When the (1 0 0) facet of WGeSi (#65) (film 9.3 angstroms in thickness) is calculated with DFT (PBE), the density of states N(E) averaged over approximately EF ± 0.2 eV is 0.592 states/eV per atom.

We ran revPBE+D3(BJ) on the (0001) facet of ilmenite MgSnO3 (film 9.4 angstroms in thickness) and found that its calculated bandgap is 3.12 eV. Measurements on MgSnO3 (phase not stated) find an optical gap of 3.38 eV (film, direct allowed, spray-deposited from 1:1 Mg:Sn solution, annealed at 500 C, Tauc plot).

When ilmenite-type ZnGeO3 is calculated with DFT (PBE), the low-frequency dielectric constant is 16.6.

When a 2D sheet of SnSe is calculated with revPBE, the valence band maximum below the vacuum level is 4.54 eV.

When the (11-20) facet of ordered Mg0.5Cd0.5Se (#160) (film 6.4 angstroms in thickness) is calculated with DFT (PBEsol), the valence band maximum below the vacuum level is 5.83 eV.

When the (0 1 0) facet of ordered Hf0.5Zr0.5Si (#11) (film 7.6 angstroms in thickness) is calculated with DFT (PBE), the density of states N(E) averaged over approximately EF ± 0.2 eV is 0.476 states/eV per atom.

When TiWAl6 (#12) is calculated with DFT (PBE), the density of states N(E) averaged over approximately EF ± 0.2 eV is 0.247 states/eV per atom.

We ran DFT (PBEsol) on a (110) thin film of KCl (~9 Å thick) and found that its cell parameter a is 4.396 Å, its b is 6.217 Å, its average nearest-neighbor distance ⟨dNN⟩ is 3.027 Å and its out-of-plane distance between the outermost atoms is 6.551 Å.

When a 2D sheet of InOBr (#59) (2-layer stack) is calculated with r²SCAN+rVV10, the valence band maximum below the vacuum level is 7.56 eV.

We ran PET-OMat-S (machine-learned potential) on MgCd2ZnTe3S (#1) and found that its E_f is -0.63 eV atom⁻¹.

When Hf4TiSnSiGeO16 (#47) is calculated with DFT (PBE), the average volume per atom is 11.6 Å3/atom.

We ran DFT (PBEsol) on V_Sb^{0} (next to 3 Al and 1 B) in AlBSb2 (#160) (vs. pure elements, 28 atoms/cell) and found that its E_form is 0.93 eV.

When a 2D sheet of SnMgO2 (#39) (1-layer-thick film) is calculated with rev-vdW-DF2, the cleavage energy Ecl is 0.42 J m⁻².

We ran DFT (PBEsol) on the (11-20) facet of ordered Sc0.5Al0.5N (#166) (film 7.6 angstroms in thickness) and found that its average nearest-neighbor distance ⟨dNN⟩ is 2.011 Å, its geometric slab thickness excluding atomic radii is 6.133 Å and its shortest interatomic distance is 1.939 Å.

We ran DFT (PBEsol) on AgPd2AuSn2 (P-3m1) and found that its density of states N(E) averaged over approximately EF ± 0.2 eV is 0.272 states/eV per atom.

We ran r2SCAN meta-GGA on the (0 0 1) facet of HfZr2N3 (#139) (film 20.6 angstroms in thickness) (remark: doubtful: it includes the strain energy of another functional's geometry) and found that its γ_surf is 1.67 J m⁻².